Computed values

niobium titanium oxide NbTi$_{3}$O$_{8}$ (Cm), neutral vacancy on the Ti sublattice (V$_\text{Ti}$) (site 1 of 3), 36-atom simulation cell, with respect to the elemental phases by DFT (PBEsol) → formation energy 6.70 eV
manganese palladium platinum telluride Mn$_{2}$PdPtTe$_{8}$ (C2/m) by BEEF-vdW → density of states within about 0.4 eV of the Fermi level 0.556 states/eV per atom, spin polarisation near the Fermi level -23.95 %, largest spin moment on one atom 2.711 μB
Mg$_{3}$Cd$_{3}$S$_{2}$Se$_{4}$ (Cm), Sb dopant on a Se site (Sb$_\text{Se}$) (site 2 of 4), 1 out of 12 by DFT (r2SCAN) → net spin moment of the cell 1 μB, largest spin moment on one atom 0.314 μB
Hf4S7Te (Pm), Sb substituting for Te, 1 in 4 by HSE06+D3(BJ) → substitution energy 1.75 eV